{"compound": "InSbF6", "space_group": "R-3", "system": "(11-20) surface", "method": "r²SCAN+rVV10", "surface energy γ [J/m^2]": 0.2}
{"compound": "TiVC₂ (titanium vanadium carbide)", "space_group": "R3̄m", "system": "(101̄4)-oriented surface", "method": "PBEsol", "work function φ [eV]": 4.2}
{"compound": "NdAgHg", "space_group": "P-6m2", "method": "r²SCAN+rVV10", "modulus of elasticity in shear [GPa]": 28, "E [GPa]": 75}
{"compound": "perovskite CaNbO₃", "method": "r²SCAN with the coupling to phonons", "linear specific heat coefficient γ_el (r2SCAN, incl. any SOC correction) [mJ/(mol K²)]": 5.08}
{"compound": "As4Se3", "space_group": "Pnma", "method": "r²SCAN+D4", "K_0 [GPa]": 10}
{"compound": "intermetallic Li₄Pd₃", "space_group": "R3̄m", "method": "r²SCAN", "intermediate principal plasma energy normalized to the largest": 0.85, "solar-weighted absorptance of a planar surface [%]": 34, "LSPR quality factor −ε′/ε″ (λ = 1064 nm)": 1.03, "power reflection coefficient at 1064 nm [%]": 78, "ΔR between polarizations at 1064 nm [points]": 7}
{"compound": "Pd₂Te (palladium telluride)", "space_group": "Pnma", "method": "r²SCAN", "magnetization M [μ_B/atom]": 0.0}
{"compound": "chromium(II,III) fluoride (Cr₂F₅)", "space_group": "C2/c", "method": "r²SCAN+rVV10", "formation energy per atom [eV per atom]": -2.9}